Calculated properties

- O_N at an interfacial N dangling bond with Si2Ga back-bonds in Si3N4 on the polar faces of GaN, GaN(0001)/a-Si3N4, Ga face, interface 1, distance 1.3 Å into a-Si3N4: hybrid DFT (HSE06) (remark: one site in one model; not checked against measurements) passivation reaction energy (negative if exothermic) exchanging atoms with O2 molecules and N2 molecules (Fermi level at mid-gap of GaN) -3.41 eV